Simulation summary

compound & system & theory & remark & result \\
\hline
Rh(acac)(ads) → Rh(ads) + acac(ads) on Rh(100) & acac: acetylacetonate & harmonic transition-state theory on RPBE//rev-vdW-DF2 & the barrier may be too low, as DFT didn't follow the whole path & log10 k_fwd (s⁻¹) at 200 °C 4.3; log10 k_fwd (s⁻¹) at 300 °C 5.9; log10 k_fwd (s⁻¹) at 400 °C 7.0; log10 of the backward rate constant in site⁻¹ s⁻¹ at 300 °C and unit coverages 5.5 \\
the reaction Ir(CH2CHCHCH2)(Cp)* → Ir(CH2CHCHCH2)* + (Cp)* on Ir(211) precovered with 5.5 H per nm² & 1.82 nm² cell & harmonic transition-state theory on RPBE//rev-vdW-DF2 & the barrier may be far too high, as the path may not begin at the reactant's lowest pose; DFT didn't follow the whole path; may be too fast, as any rise to the separated fragments isn't counted & log10 k_fwd (s⁻¹) at 200 °C -8.1; log10 k_fwd (s⁻¹) at 300 °C -4.6; log10 k_fwd (s⁻¹) at 400 °C -2.1; log₁₀ of the reaction probability per gas-surface collision at 300 °C, without blocking by the layer -13.0 \\
N(CH3)2-elimination step of adsorbed Mo((CH3)3CN)2(N(CH3)2)2 on Mo(110) at an Al areal density of 14.3 nm⁻², yielding Mo((CH3)3CN)2(N(CH3)2)* and N(CH3)2* & cell cross-section 1.75 nm^2 & harmonic transition-state theory on r2SCAN+rVV10//rev-vdW-DF2 & the same calculation in rev-vdW-DF2 missed its lab check on clean surfaces' barriers; may be too fast, as any rise to the separated fragments isn't counted & log10 k_fwd (s⁻¹) at 200 °C 11.0; log10 k_fwd (s⁻¹) at 300 °C 11.3; log10 k_fwd (s⁻¹) at 400 °C 11.5; base-10 logarithm of the reactive sticking coefficient at 300 °C 0.0 \\
reaction TiI4* + Si* → TiI3* + SiI* on Si/Ti-terminated C54-TiSi2(131) (axes a < b < c) & - & harmonic transition-state theory on optB88-vdW//rev-vdW-DF2 & the same calculation in rev-vdW-DF2 missed its lab check on barriers; a lower path, on which other bonds change too, may exist & 200 °C forward rate constant per site at unit coverages, log10(k/s⁻¹) -3.4; 300 °C forward rate constant per site at unit coverages, log10(k/s⁻¹) -0.7; 400 °C forward rate constant per site at unit coverages, log10(k/s⁻¹) 1.3; log10 of the backward rate constant in site⁻¹ s⁻¹ at 300 °C and unit coverages -1.8 \\
reaction Ru(hfac)2(CO)2* → Ru(CF3C(O)CC(CF3)O)(hfac)(CO)2* + H* on Ru(0001) precovered with 23.9 B per nm² & 1.59 nm² cell, hfac: hexafluoroacetylacetonate & harmonic transition-state theory on rev-vdW-DF2 & this method missed its lab check on clean surfaces' barriers; the barrier may be too high, as the path starts above the reactants' lowest state; the search may have missed a lower arrangement of the layer; may be too fast, as any rise to the separated fragments isn't counted & log10 k_fwd (s⁻¹) at 200 °C 0.2; log10 k_fwd (s⁻¹) at 300 °C 2.5; log10 k_fwd (s⁻¹) at 400 °C 4.1; base-10 logarithm of the reactive sticking coefficient at 300 °C -7.5 \\
CH2CHC* dissociation to CHCHC* + H* on the (110) face of Al-terminated D0₂₃ (ZrAl3-type) ZrAl3 & - & harmonic transition-state theory on RPBE//rev-vdW-DF2 & - & log10 k_fwd (s⁻¹) at 200 °C -2.0; log10 k_fwd (s⁻¹) at 300 °C 0.6; log10 k_fwd (s⁻¹) at 400 °C 2.4; log10 of the backward rate constant in site⁻¹ s⁻¹ at 300 °C and unit coverages 0.8 \\
dissociation of adsorbed CH3N(CH3)CH2CH2NCH3 into CH3N(CH3)CH2CH2NCH2* and H* on Al-terminated Ni2Al3(10-11) & - & harmonic transition-state theory on optB88-vdW//rev-vdW-DF2 & the same calculation in rev-vdW-DF2 missed its lab check on barriers; the barrier may be too low, as DFT didn't follow the whole path & log10 k_fwd (s⁻¹) at 200 °C 3.3; log10 k_fwd (s⁻¹) at 300 °C 5.0; log10 k_fwd (s⁻¹) at 400 °C 6.2; log10 of the backward rate constant in site⁻¹ s⁻¹ at 300 °C and unit coverages 1.7 \\